Within DFT-PBEsol, NaAlZr6N8 (space group P3m1, No. 156) is found to have a magnetic moment of 0.00 μB/atom.

Be2SnSiP4 (space group I-4, No. 82) was studied in DFT (r2SCAN), where its magnetic moment equals 0.00 μB/atom.

MoP (space group P-6m2, No. 187) was studied in r2SCAN+D4, where its magnetic moment equals 0.00 μB/atom.

Within r2SCAN+rVV10, TiNb2Sb (space group P42/mmc, No. 131) is found to have a magnetic moment of 0.00 μB/atom.

Ti2Fe3Co3 (space group P-6m2, No. 187) was studied in DFT (r2SCAN), where its magnetic moment equals 1.20 μB/atom.

Within r2SCANh, Si19As4 (space group P3m1, No. 156) is found to have a magnetic moment of 0.00 μB/atom.

MoRe3O8 (space group P2) was studied in DFT (r2SCAN) (remark: the magnetic order is undecided), where its magnetic moment equals 0.04 μB/atom.

Within DFT (r2SCAN), AlSi2C2N (space group P63mc, No. 186) is found to have a magnetic moment of 0.00 μB/atom.

Within DFT (r2SCAN), SiO2 (space group C2, No. 5) is found to have a magnetic moment of 0.00 μB/atom.

Ta3W2MoN4 (space group Amm2, No. 38) was studied in DFT (r2SCAN), where its magnetic moment equals 0.00 μB/atom.

Within DFT (r2SCAN), KTaWSi4N8 (space group Pmc21) is found to have a magnetic moment of 0.00 μB/atom.

Within DFT (r2SCAN), CaZn2N2 (space group P-3m1, No. 164) is found to have a magnetic moment of 0.00 μB/atom.

Within r2SCAN+U, CuTiO3 (space group Imm2, No. 44) is found to have a magnetic moment of 0.00 μB/atom.

Nb5SiSb2 (space group I4/mcm, No. 140) was studied in r2SCAN+rVV10, where its magnetic moment equals 0.00 μB/atom.

Ir4Ga3Al (space group P4/mmm, No. 123) was studied in DFT (r2SCAN), where its magnetic moment equals 0.00 μB/atom.

BaMgPd2O6 (space group P-31m, No. 162) was studied in DFT (r2SCAN), where its magnetic moment equals 0.00 μB/atom.